Computed values

Crystal	Space group	Functional	Result
Pd2BaGe2	I4/mmm	r2SCAN	mass density 7.38 g cm⁻³; energy above the convex hull of competing phases 29 meV/atom; cohesive energy per atom 4.29 eV per atom; electronic density of states at the Fermi level N(E_F) 0.55 per eV per atom
BaRaNH	R-3m	r2SCAN+rVV10	mass density 6.53 g cm⁻³; energy above the convex hull of competing phases 9 meV/atom; cohesive energy per atom 3.39 eV per atom
AlIn2AsTe3	Pm	PBE	mass density 5.04 g cm⁻³; energy above the convex hull of competing phases 34 meV/atom; cohesive energy per atom 2.94 eV per atom; electronic density of states at the Fermi level N(E_F) 0.01 per eV per atom
ZrRb2F6	P-3m1	r2SCAN	mass density 4.03 g cm⁻³; energy above the convex hull of competing phases -12 meV/atom; cohesive energy per atom 5.06 eV per atom
CaSnS3	R-3	r2SCAN+rVV10	mass density 3.57 g cm⁻³; energy above the convex hull of competing phases 70 meV/atom; cohesive energy per atom 4.22 eV per atom
ThMgGe	Pnma	r2SCAN	mass density 7.66 g cm⁻³; energy above the convex hull of competing phases 89 meV/atom; cohesive energy per atom 4.40 eV per atom; electronic density of states at the Fermi level N(E_F) 0.36 per eV per atom
K2TeOF4	Cmcm	r2SCAN+rVV10	mass density 3.68 g cm⁻³; energy above the convex hull of competing phases 10 meV/atom; cohesive energy per atom 3.83 eV per atom
Y5C3	R-3m	r2SCAN+rVV10	mass density 4.62 g cm⁻³; energy above the convex hull of competing phases 14 meV/atom; cohesive energy per atom 6.03 eV per atom; electronic density of states at the Fermi level N(E_F) 0.35 per eV per atom